| formula | symmetry | system | theory | total energy per atom referenced to zero strain [meV per atom] | mean in-plane stress (negative in compression) [GPa] |
|---|---|---|---|---|---|
| Cu4TiS4 | I-42m | -3% biaxial strain in the (001) plane | PET-OMAD-S+D3(BJ) (machine-learned potential) | 10.99 | -3.756 |